First-principles data

| compound | space group | theory | mean interband ε2 from 800 to 2500 nm |
|---|---|---|---|
| V6MoGe | #65 | r2SCAN | 55 |
| Ru2RhPt | #99 | r2SCAN | 91 |
| Y2NbPd9 | #123 | r2SCAN | 16 |
| NiV2Se4S2 | C2/m | r2SCAN+rVV10 | 12 |
| RuIrB2 | #187 | r2SCAN | 14 |
| ZrPd2Zn | Pmmn | r2SCAN | 27 |
| Ti10NiSb5 | #97 | r2SCAN | 39 |
| MgCo3Si7 | R-3c | r2SCAN | 17 |
| SrNi | #63 | r2SCAN | 20 |
| Au2PtAl | #99 | r2SCAN | 38 |
| MoRh2Pt4 | #12 | r2SCAN | 96 |
| Ti3MnCo2 | #123 | r2SCAN | 19 |